Crystal & Symmetry & System & Method & Remark & Result \\
\hline
(21-31) twin in hcp Ti & - & - & r2SCAN meta-GGA & not checked against measurements & work of cleaving the perfect crystal on the boundary's planes 4.08 J/m² \\
parallel-aligned GaS homobilayer halfway along the AbbA BccB to AbbA CaaC switching pathway & - & 8 GPa pressure applied perpendicular to the layers, first letter is the lowest site, anion sites in capitals & r2SCAN+rVV10 & not checked against measurements & energy (enthalpy) relative to AbbA BccB stacking 70.02 meV per unit cell; interlayer spacing between the facing atomic planes 2.671 Å \\
porous carbon-doped oxide (SiCOH) with a methyl-to-silicon ratio of 2:3 (Si27C18O45H54 supercell) & - & reaction Si-O + H2S → Si-SH + H-O of one molecule with one Si-O bond, for one 1.61 Å Si–O bond chosen for its low-energy transition state, attacked Si coordinated by 4 O, leaving O by 2 Si, Si–O–Si angle 146° & r2SCAN+rVV10 & this method missed its lab check on reaction energies; the glass is a bond-switching model & free energy of reaction (each gas at 1 bar, 25 °C) 1.24 eV; free energy of reaction (each gas at 1 bar, 400 °C) 1.82 eV; free energy of reaction (each gas at 1 bar, 900 °C) 2.54 eV \\
reaction Ru(CO)4* → Ru(CO)3* + CO* on Ru/Si-terminated CsCl-type RuSi(110) precovered with 4.1 I per nm² & - & A = 0.97 nm² & rev-vdW-DF2 & this method missed its lab check on clean surfaces' barriers; the saddle has no imaginary mode on a rigid slab; the saddle is mainly another motion than the bond's breaking & activation barrier from the adsorbed reactant 0.43 eV; energy of the transition state relative to the gas-phase reactant -1.91 eV \\
Ag at the Σ5 symmetric tilt GB in bcc Mo with boundary plane (310) and tilt axis [001] & - & occupying Mo lattice sites, 3.19 solutes per nm² & r2SCAN + Landauer transport & this method missed its lab check on pure metals' clean boundaries; may not be converged & specific resistance added to the clean boundary's 0.437 fΩ m²; specific resistance 1.11 fΩ m²; mean electron reflection probability 57.6 %; Landauer conductance per area 0.5207 ×10¹⁵ S/m² \\
amorphous In-Zn-O with In:Zn = 1:2 & - & Zn atom (bonded to 4 O at 1.94 to 2.00 Å), non-defective cell, melt-quench realization 7 & r2SCAN meta-GGA & such values missed their lab check; a learned potential made the glass; the sign means little, as η is near 1 & quadrupole coupling C_Q of ⁶⁷Zn -16.5 MHz; field-gradient asymmetry η 0.90 \\
Si in place of C close to the boundary between the SiO2 film and the 4H-SiC(1-100) substrate & - & in 4H-SiC, d = 2.1 Å from interface 2, site CN = 4 (Si) & r2SCAN meta-GGA & one site in one model; one charge is only metastable; includes a wider rearrangement of the stack; its depth differs with its charge; the same calculation in HSE06 missed its lab check & transition level above valence band of 4H-SiC (+3/+2) -0.43 eV \\
TaN & P-62m & Ge migration by the vacancy mechanism, on Ta's site, paired with a vacancy of Ta, rich limits set by the pure elements or spontaneous vacancies, ignoring other compounds & optB86b-vdW on r2SCAN geometries & the same calculation in r2SCAN missed its lab check; may not be converged with the cell's size; a structure wasn't relaxed in its final electronic state; diffusion in real samples may be far faster & activation energy of diffusion with equilibrium vacancies (Ta-rich) 7.22 eV; activation energy of diffusion with equilibrium vacancies (N-rich) 4.54 eV \\
O dangling bond (backed by one Si) with added H near the interface of SiO2 on Si(001) under 1.5% biaxial tension & - & 5.4 Å into the a-SiO2 from interface 1 & HSE06 hybrid DFT & one site in one model; a lower structure may be missing; this method missed its lab check & binding energy (positive if bound) relative to a free H atom (charge 0 before and after) 5.39 eV; binding energy (positive if bound) relative to a free H atom (Fermi level at the VBM of Si) 5.21 eV; binding energy (positive if bound) relative to a free H atom (Fermi level at mid-gap of Si) 4.77 eV; binding energy (positive if bound) relative to a free H atom (Fermi level at the CBM of Si) 4.33 eV \\
amorphous In-Ga oxide (In:Ga = 3:1) & - & O atom (neighbours Ga at 1.91 Å (which has 4 O), Ga at 2.06 Å (5 O), In at 2.24 Å (6 O), In at 2.30 Å (5 O); 2.44 Å from the defect) at an O vacancy (charge 0; the missing O was bonded to 2 In and 1 Ga; nearest metals In at 1.9 Å, In at 2.1 Å, Ga at 2.1 Å, In at 3.4 Å and In at 3.5 Å), 1 eV broadening, energy scale calibrated to ZnO's measured peak & r2SCAN with half a core hole & not checked against measurements; a learned potential made the glass; it may ionize in a larger cell & peak cross-section of the O K-edge absorption (1st of 4 peaks) 0.69 Mb; peak cross-section of the O K-edge absorption (2nd of 4 peaks) 0.97 Mb; peak cross-section of the O K-edge absorption (3rd of 4 peaks) 1.20 Mb; peak cross-section of the O K-edge absorption (4th of 4 peaks) 0.43 Mb \\
amorphous Ga-Zn-O with Ga:Zn = 1:5 & - & Zn atom (bonded to 4 O at 1.94 to 2.05 Å) (the lower in coupling of 2 such), non-defective cell, melt-quench realization 6 & HSE06 on r2SCAN geometries & such values missed their lab check; a learned potential made the glass & quadrupole coupling C_Q of ⁶⁷Zn -20.2 MHz \\
α-gallium mononitride & - & Zn–F complex (Zn(Ga)–F(i)), minimum-energy configuration at every charge state & DD-r2SCAN & not checked against measurements & relaxation volume (charge -1, Fermi level at the valence band top) 11.5 Å³; relaxation volume (charge -1, Fermi level at the conduction band bottom) 5.5 Å³; slope of the formation energy with tensile biaxial strain in the (001) plane (charge -1, Fermi level at the valence band top) -145 meV/%; slope of the formation energy with tensile strain under uniaxial stress along [100] (charge -1, Fermi level at the valence band top, minimum over orientations) -54 meV/%; slope of the formation energy with tensile strain under uniaxial stress along [100] (charge -1, Fermi level at the valence band top, maximum over orientations) -46 meV/% \\
a-InGaZnO4 (low density, 5.24 g/cc) & - & O atom (of a hydroxyl; neighbours Ga at 1.96 Å (which has 4 O), Zn at 2.04 Å (5 O), In at 2.52 Å (6 O); H at 0.984 Å; 0.98 Å from the defect) at interstitial H (charge +1; as a hydroxyl; nearest metals Ga at 2.4 Å, Zn at 2.5 Å, In at 2.9 Å, Zn at 2.9 Å and Zn at 3.0 Å) & LAK with a full core hole on r2SCAN geometries & such values missed their lab check; a learned potential made the glass; includes a lasting rearrangement of the glass & shift of the onset of the O K-edge absorption (relative to the same atom without the defect) 1.85 eV; shift of the centroid of the O K-edge absorption (relative to the same atom without the defect) 0.78 eV \\
gas-phase reaction Hf(CH3O)(MeCp)2(CH3) + HOSiH2OSiH2OH → Hf(OSiH2OSiH2OH)(CH3O)(MeCp)(CH3) + MeCpH & - & path: direct proton transfer from the second OH; second reactant: a molecular model of a pair of neighbouring silanols; surface modeled: silica; MeCpH: 1-methylcyclopentadiene & ωB97X-D3(BJ) & - & transition-state entropy at 298 K and 1 bar (relative to the separated reactants, singlet path, step 2 of 2) -204.7 J/(mol K); zero-point contribution to the transition-state enthalpy (relative to the separated reactants, singlet path, step 2 of 2) -6.5 kJ/mol \\
Hf0.5Zr0.5O2 in the orthorhombic Pbcn structure with 12.5% Sc and 6.25% Mo substitution on the cation sublattice & - & zero stress, one Hf13Zr13Sc4Mo2O64 special quasirandom structure (SQS) & r2SCAN+rVV10 & not checked against measurements & energy relative to the polar Pca21 phase 53.2 meV per formula unit \\
the reaction Al(Me-amd)(CH3)* → Al(Me-amd)* + CH3* on Al-terminated NiAl(100) & - & Me-amd: N,N'-dimethylacetamidinate & harmonic transition-state theory on optB88-vdW//rev-vdW-DF2 & the same calculation in rev-vdW-DF2 missed its lab check on barriers; the barrier may be too low, as DFT didn't follow the whole path & log10 of the forward rate constant in s⁻¹ (200 °C) 0.4; log10 of the forward rate constant in s⁻¹ (300 °C) 2.4; log10 of the forward rate constant in s⁻¹ (400 °C) 3.9; log10 of the backward rate constant in s⁻¹ (300 °C, per site at unit coverages) 2.5 \\
hydrated F⁻ and NH4⁺ cleaving the Ge-Ge bond of Ge(GeH3)3-GeH3, a cluster model of Ge & - & 3 additional explicit water molecules, 1 M preassociated etchant, direct pathway without adduct formation & ωB97M-V/C-PCM//B3LYP-D4 & this method missed its lab check; the change with temperature is unreliable; ωB97M-V's barriers for Ge and SiGe are far above those from measured etch rates & log10 of the Eyring rate per bond in s⁻¹ (80 °C, 1 mol/L of preassociated etchant) -14.5 \\
surface-hydroxylated m-HfO2(-111) (2.3 OH_t and 2.3 OH_br per nm²) & - & surface Hf atom (bonded to 6 O, and to F of the adsorbate; 1.6 Å below the adsorbate-free surface's top heavy atom; one of 2 alike) beside intact adsorbed TaF5, adsorbate coverage of 0.76 per nm² & r2SCAN ΔSCF on r2SCAN+rVV10 geometries & its lab check passed, but had no case like this; partly dissociated, with a bond stretched by over 18%; its calibration, in a metal, may not carry over; a bond of the surface opens; less sure for a transition metal in a compound & core-level Hf 4f7/2 binding energy (from the vacuum level of the adsorbate-free surface, calibrated to one measured line) 21.72 eV \\
CH3NCH2/Si-terminated NbSi2(10-12) with an N precoverage of 5.9 nm⁻² & - & A = 1.53 nm² & rev-vdW-DF2 & this method missed its lab check on clean surfaces; the surface itself rearranges; the layer rearranges into a lower form than its reference & adsorption energy (negative if bound) -2.08 eV; change in adsorption energy from the clean surface (positive if weaker) -0.23 eV \\
Fe_6 on monolayer h-BN & - & most stable cluster geometry obtained, surface reaction not included & r2SCAN+rVV10 & this method missed its lab check & binding energy per atom against isolated adatoms (positive if bound) 2.18 eV; energy to detach one atom as an isolated adatom 3.17 eV; energy per atom relative to the bulk metal 2.32 eV; binding energy per atom against free atoms (positive if bound) 2.57 eV; energy to split into adsorbed clusters of 4 and 2 atoms 4.55 eV; energy to split into adsorbed clusters of 3 and 3 atoms 4.98 eV \\
O-covered Ir(111) (0.25 ML, fcc sites, 2×2) & - & surface Ir atom (bonded to 9 Ir, and to N of the adsorbate; 1.2 Å below the adsorbate-free surface's top heavy atom) beside intact adsorbed MeNH2, adsorbate coverage of 0.98 per nm² & r2SCAN+rVV10 & - & shortest bond length Ir-Ir 2.72 Å; longest bond length Ir-Ir 2.75 Å; bond length Ir-N (to the adsorbate) 2.15 Å \\
(101) surface of α-cristobalite SiO2 with 4.9 Q³ silanols/nm² & - & band of the O-H stretch of hydrogen-bonded OH bonded to Si (one mode per cell) at the reacting site after the step O-HfCl3* + H2O2 → O-HfCl2(OOH)* + HCl (earlier: HfCl4 binds at O-H and loses Cl as HCl), simulation cell of 1.6 nm² & rev-vdW-DF2 & the product may have lower forms & mean length of the stretching bonds 0.987 Å \\
bare Rh(111) & - & ordered monolayer of the amine C18H39N (R-NH2 → RNH2*, R = octadecyl), 4.6 molecules per nm², 2 per cell & optB88-vdW on rev-vdW-DF2 geometries & not checked against measurements; noisy by about 0.05 eV & work function of the uncoated surface 5.46 eV \\
bare (10-10) surface of wurtzite ZnO & - & reaction Zr(NMe2)4 → Zr(NMe2)3* + NMe2* (dissociative adsorption), surface supercell of 1.34 nm² & r2SCAN+rVV10 & crowded by its periodic images; the saddle covers only a later part of the step & Bader charge of the reacting Zn atom at the transition state 1.22 e; Bader charge of the reacting O atom at the transition state -1.30 e; Bader charge of the reacting Zr atom at the transition state 2.46 e; Bader charge of the reacting N atom at the transition state -1.18 e \\